Calculated properties

According to a collision-limit estimate on PBE0-D3(BJ), the gas-phase reaction BeF2 → BeF + F (remark: not checked against measurements) has a log10 of an upper bound on the high-pressure rate constant in s⁻¹ (200 °C) of -56.6, a log10 of an upper bound on the high-pressure rate constant in s⁻¹ (300 °C) of -43.8 and a log10 of an upper bound on the high-pressure rate constant in s⁻¹ (400 °C) of -34.7.

At the a collision-limit estimate on ωB97M(2)//PBE0-D3(BJ) level, the gas-phase reaction GeMe3(OCH2CF3) → GeMe3 + OCH2CF3 (remark: not checked against measurements) shows a log10 of an upper bound on the high-pressure rate constant in s⁻¹ (200 °C) of -26.0, a log10 of an upper bound on the high-pressure rate constant in s⁻¹ (300 °C) of -18.0 and a log10 of an upper bound on the high-pressure rate constant in s⁻¹ (400 °C) of -12.3.

At the a collision-limit estimate on ωB97M-V//PBE0-D3(BJ) level, the gas-phase reaction [YBr3]2 → 2 YBr3 (remark: not checked against measurements) shows a log10 of an upper bound on the high-pressure rate constant in s⁻¹ (200 °C) of -3.5, a log10 of an upper bound on the high-pressure rate constant in s⁻¹ (300 °C) of 0.4 and a log10 of an upper bound on the high-pressure rate constant in s⁻¹ (400 °C) of 3.2.

At the a collision-limit estimate on r2SCAN-D4//PBE0-D3(BJ) level, the gas-phase reaction AlH3(OH2) → AlH3 + H2O (remark: not checked against measurements) shows a log10 of an upper bound on the high-pressure rate constant in s⁻¹ (200 °C) of 7.0, a log10 of an upper bound on the high-pressure rate constant in s⁻¹ (300 °C) of 8.5 and a log10 of an upper bound on the high-pressure rate constant in s⁻¹ (400 °C) of 9.6.

According to a collision-limit estimate on ωB97M(2)//PBE0-D3(BJ), the gas-phase reaction [AlCl2(SMe)]2 → 2 AlCl2(SMe) (remark: not checked against measurements) has a log10 of an upper bound on the high-pressure rate constant in s⁻¹ (200 °C) of -2.4, a log10 of an upper bound on the high-pressure rate constant in s⁻¹ (300 °C) of 1.4 and a log10 of an upper bound on the high-pressure rate constant in s⁻¹ (400 °C) of 4.1.

According to a collision-limit estimate on ωB97M(2)//PBE0-D3(BJ), the gas-phase reaction Sn(OMe)2 → Sn(OMe) + OMe (remark: not checked against measurements) has a log10 of an upper bound on the high-pressure rate constant in s⁻¹ (200 °C) of -19.9, a log10 of an upper bound on the high-pressure rate constant in s⁻¹ (300 °C) of -13.2 and a log10 of an upper bound on the high-pressure rate constant in s⁻¹ (400 °C) of -8.5.

At the a collision-limit estimate on r2SCAN-D4//PBE0-D3(BJ) level, the gas-phase reaction ZrCl → Zr + Cl (remark: not checked against measurements; spin-orbit coupling is treated only roughly; a ground state's spin is unsure) shows a log10 of an upper bound on the high-pressure rate constant in s⁻¹ (200 °C) of -40.1, a log10 of an upper bound on the high-pressure rate constant in s⁻¹ (300 °C) of -30.5 and a log10 of an upper bound on the high-pressure rate constant in s⁻¹ (400 °C) of -23.8.

At the a collision-limit estimate on CCSD(T)//PBE0-D3(BJ) level, the gas-phase reaction SnH2(CO) → SnH2 + CO (remark: not checked against measurements; at the collision or kT/h limit) shows a log10 of an upper bound on the high-pressure rate constant in s⁻¹ (400 °C) of 13.1.

At the a collision-limit estimate on r2SCAN-D4//PBE0-D3(BJ) level, the gas-phase reaction Zn(OAc)2 → Zn(OAc) + OAc (remark: not checked against measurements) shows a log10 of an upper bound on the high-pressure rate constant in s⁻¹ (200 °C) of -24.0, a log10 of an upper bound on the high-pressure rate constant in s⁻¹ (300 °C) of -16.3 and a log10 of an upper bound on the high-pressure rate constant in s⁻¹ (400 °C) of -10.9.

At the a collision-limit estimate on ωB97M(2)//PBE0-D3(BJ) level, the gas-phase reaction MoF2(OH)3 → MoF2(OH)2 + OH (remark: not checked against measurements) shows a log10 of an upper bound on the high-pressure rate constant in s⁻¹ (200 °C) of -19.6, a log10 of an upper bound on the high-pressure rate constant in s⁻¹ (300 °C) of -13.0 and a log10 of an upper bound on the high-pressure rate constant in s⁻¹ (400 °C) of -8.3.

At the a collision-limit estimate on PBE0-D3(BJ) level, the gas-phase reaction TaO(NMe2)3 → TaO(NMe2)2 + NMe2 (remark: not checked against measurements) shows a log10 of an upper bound on the high-pressure rate constant in s⁻¹ (200 °C) of -20.5, a log10 of an upper bound on the high-pressure rate constant in s⁻¹ (300 °C) of -13.4 and a log10 of an upper bound on the high-pressure rate constant in s⁻¹ (400 °C) of -8.5.

According to a collision-limit estimate on ωB97M-V//PBE0-D3(BJ), the gas-phase reaction GaCl2(NHMe) → GaCl2 + NHMe (remark: not checked against measurements) has a log10 of an upper bound on the high-pressure rate constant in s⁻¹ (200 °C) of -17.4, a log10 of an upper bound on the high-pressure rate constant in s⁻¹ (300 °C) of -11.1 and a log10 of an upper bound on the high-pressure rate constant in s⁻¹ (400 °C) of -6.6.

At the a collision-limit estimate on ωB97M-V//PBE0-D3(BJ) level, the gas-phase reaction Ir(allyl)(CO)3 → Ir(allyl)(CO)2 + CO (remark: not checked against measurements) shows a log10 of an upper bound on the high-pressure rate constant in s⁻¹ (200 °C) of 10.8, a log10 of an upper bound on the high-pressure rate constant in s⁻¹ (300 °C) of 12.0 and a log10 of an upper bound on the high-pressure rate constant in s⁻¹ (400 °C) of 12.9.

At the a collision-limit estimate on r2SCAN-D4//PBE0-D3(BJ) level, the gas-phase reaction [CdCl2]2 → 2 CdCl2 (remark: not checked against measurements) shows a log10 of an upper bound on the high-pressure rate constant in s⁻¹ (200 °C) of 5.9, a log10 of an upper bound on the high-pressure rate constant in s⁻¹ (300 °C) of 7.7 and a log10 of an upper bound on the high-pressure rate constant in s⁻¹ (400 °C) of 9.0.

According to a collision-limit estimate on CCSD(T)//PBE0-D3(BJ), the gas-phase reaction Ti(NEtMe)(OMe)3 → Ti(OMe)3 + NEtMe (remark: not checked against measurements) has a log10 of an upper bound on the high-pressure rate constant in s⁻¹ (200 °C) of -12.0, a log10 of an upper bound on the high-pressure rate constant in s⁻¹ (300 °C) of -6.2 and a log10 of an upper bound on the high-pressure rate constant in s⁻¹ (400 °C) of -2.1.

According to a collision-limit estimate on ωB97M(2)//PBE0-D3(BJ), the gas-phase reaction RuO → Ru + O (remark: not checked against measurements; spin-orbit coupling is treated only roughly) has a log10 of an upper bound on the high-pressure rate constant in s⁻¹ (200 °C) of -36.4, a log10 of an upper bound on the high-pressure rate constant in s⁻¹ (300 °C) of -27.3 and a log10 of an upper bound on the high-pressure rate constant in s⁻¹ (400 °C) of -20.9.

According to a collision-limit estimate on r2SCAN-D4//PBE0-D3(BJ), the gas-phase reaction Mo(NH2)5 → Mo(NH2)4 + NH2 (remark: not checked against measurements) has a log10 of an upper bound on the high-pressure rate constant in s⁻¹ (200 °C) of -13.7, a log10 of an upper bound on the high-pressure rate constant in s⁻¹ (300 °C) of -8.4 and a log10 of an upper bound on the high-pressure rate constant in s⁻¹ (400 °C) of -4.7.

According to a collision-limit estimate on ωB97M-V//PBE0-D3(BJ), the gas-phase reaction Zn(OH) → Zn + OH (remark: not checked against measurements) has a log10 of an upper bound on the high-pressure rate constant in s⁻¹ (200 °C) of -4.4, a log10 of an upper bound on the high-pressure rate constant in s⁻¹ (300 °C) of -1.1 and a log10 of an upper bound on the high-pressure rate constant in s⁻¹ (400 °C) of 1.3.

At the a collision-limit estimate on ωB97M-V//PBE0-D3(BJ) level, the gas-phase reaction Hf(nPr)(OMe)3 → Hf(OMe)3 + nPr (remark: not checked against measurements) shows a log10 of an upper bound on the high-pressure rate constant in s⁻¹ (200 °C) of -12.3, a log10 of an upper bound on the high-pressure rate constant in s⁻¹ (300 °C) of -6.4 and a log10 of an upper bound on the high-pressure rate constant in s⁻¹ (400 °C) of -2.2.

According to a collision-limit estimate on r2SCAN-D4//PBE0-D3(BJ), the gas-phase reaction MnCp(CO)2(py) → MnCp(CO)(py) + CO (py: pyridine) (remark: not checked against measurements; a ground state's spin is unsure) has a log10 of an upper bound on the high-pressure rate constant in s⁻¹ (200 °C) of -2.1, a log10 of an upper bound on the high-pressure rate constant in s⁻¹ (300 °C) of 1.7 and a log10 of an upper bound on the high-pressure rate constant in s⁻¹ (400 °C) of 4.3.

According to a collision-limit estimate on PBE0-D3(BJ), the gas-phase reaction CoCp(vtms)(CO) → CoCp(CO) + SiMe3(vinyl) (vtms: vinyltrimethylsilane) (remark: not checked against measurements; at the collision or kT/h limit) has a log10 of an upper bound on the high-pressure rate constant in s⁻¹ (400 °C) of 13.1.

According to a collision-limit estimate on r2SCAN-D4//PBE0-D3(BJ), the gas-phase reaction HfCl4 → HfCl3 + Cl (remark: not checked against measurements) has a log10 of an upper bound on the high-pressure rate constant in s⁻¹ (200 °C) of -38.4, a log10 of an upper bound on the high-pressure rate constant in s⁻¹ (300 °C) of -28.7 and a log10 of an upper bound on the high-pressure rate constant in s⁻¹ (400 °C) of -21.9.

According to a collision-limit estimate on r2SCAN-D4//PBE0-D3(BJ), the gas-phase reaction BBr2 → BBr + Br (remark: not checked against measurements) has a log10 of an upper bound on the high-pressure rate constant in s⁻¹ (200 °C) of -19.1, a log10 of an upper bound on the high-pressure rate constant in s⁻¹ (300 °C) of -13.1 and a log10 of an upper bound on the high-pressure rate constant in s⁻¹ (400 °C) of -8.9.

According to a collision-limit estimate on ωB97M-V//PBE0-D3(BJ), the gas-phase reaction GeCl2(NH2Me) → GeCl2 + MeNH2 (remark: not checked against measurements) has a log10 of an upper bound on the high-pressure rate constant in s⁻¹ (200 °C) of 6.6, a log10 of an upper bound on the high-pressure rate constant in s⁻¹ (300 °C) of 8.6 and a log10 of an upper bound on the high-pressure rate constant in s⁻¹ (400 °C) of 9.9.

According to a collision-limit estimate on PBE0-D3(BJ), the gas-phase reaction GeCl2(NMe2)2 → GeCl(NMe2)2 + Cl (remark: not checked against measurements) has a log10 of an upper bound on the high-pressure rate constant in s⁻¹ (200 °C) of -25.1, a log10 of an upper bound on the high-pressure rate constant in s⁻¹ (300 °C) of -17.7 and a log10 of an upper bound on the high-pressure rate constant in s⁻¹ (400 °C) of -12.4.

According to a collision-limit estimate on PBE0-D3(BJ), the gas-phase reaction WO(OMe)4 → WO(OMe)3 + OMe (remark: not checked against measurements) has a log10 of an upper bound on the high-pressure rate constant in s⁻¹ (200 °C) of -18.9, a log10 of an upper bound on the high-pressure rate constant in s⁻¹ (300 °C) of -12.3 and a log10 of an upper bound on the high-pressure rate constant in s⁻¹ (400 °C) of -7.6.

According to a collision-limit estimate on ωB97M-V//PBE0-D3(BJ), the gas-phase reaction [V(SH)4]2 → 2 V(SH)4 (remark: not checked against measurements; a ground state's spin is unsure) has a log10 of an upper bound on the high-pressure rate constant in s⁻¹ (200 °C) of 11.9.

At the a collision-limit estimate on CCSD(T)//PBE0-D3(BJ) level, the gas-phase reaction AsMe2(OtBu) → AsMe2 + OtBu (remark: not checked against measurements) shows a log10 of an upper bound on the high-pressure rate constant in s⁻¹ (200 °C) of -14.9, a log10 of an upper bound on the high-pressure rate constant in s⁻¹ (300 °C) of -8.9 and a log10 of an upper bound on the high-pressure rate constant in s⁻¹ (400 °C) of -4.7.

According to a collision-limit estimate on PBE0-D3(BJ), the gas-phase reaction Ru(CO)4(NH3) → Ru(CO)4 + NH3 (remark: not checked against measurements) has a log10 of an upper bound on the high-pressure rate constant in s⁻¹ (200 °C) of 7.6, a log10 of an upper bound on the high-pressure rate constant in s⁻¹ (300 °C) of 9.4 and a log10 of an upper bound on the high-pressure rate constant in s⁻¹ (400 °C) of 10.6.

At the a collision-limit estimate on ωB97M(2)//PBE0-D3(BJ) level, the gas-phase reaction SnCl3(OMe) → SnCl2(OMe) + Cl (remark: not checked against measurements) shows a log10 of an upper bound on the high-pressure rate constant in s⁻¹ (200 °C) of -21.9, a log10 of an upper bound on the high-pressure rate constant in s⁻¹ (300 °C) of -15.0 and a log10 of an upper bound on the high-pressure rate constant in s⁻¹ (400 °C) of -10.2.

At the a collision-limit estimate on CCSD(T)//PBE0-D3(BJ) level, the gas-phase reaction SiH3(NiPr2) → SiH3 + NiPr2 (remark: not checked against measurements) shows a log10 of an upper bound on the high-pressure rate constant in s⁻¹ (200 °C) of -21.4, a log10 of an upper bound on the high-pressure rate constant in s⁻¹ (300 °C) of -14.4 and a log10 of an upper bound on the high-pressure rate constant in s⁻¹ (400 °C) of -9.5.

According to a collision-limit estimate on CCSD(T)//PBE0-D3(BJ), the gas-phase reaction AsH2(NEtMe) → AsH2 + NEtMe (remark: not checked against measurements) has a log10 of an upper bound on the high-pressure rate constant in s⁻¹ (200 °C) of -5.7, a log10 of an upper bound on the high-pressure rate constant in s⁻¹ (300 °C) of -1.4 and a log10 of an upper bound on the high-pressure rate constant in s⁻¹ (400 °C) of 1.6.